As measured, LiF2H (R-3m) has a formation enthalpy of -938.05 kJ/mol. Calculations on LiF2H (R-3m) with r2SCAN+D3(BJ) (remark: doubtful: it includes the strain energy of another functional's geometry) yield a ΔH_f of -2.46 eV atom⁻¹.
With MACE-MPA-0 (machine-learned potential), we obtain for TaMoWAl (I4/mmm) a ΔH_f of -0.07 eV atom⁻¹.
Calculations on an isolated sheet of In2GaTeSe2 (Cm) (1-layer) with DFT-LDA (remark: doubtful: it includes the strain energy of another functional's geometry) yield a ΔH_f of -0.39 eV atom⁻¹.
With r2SCAN+D3(BJ)-ATM, we obtain for YHOSe (P21/m) a ΔH_f of -2.22 eV atom⁻¹.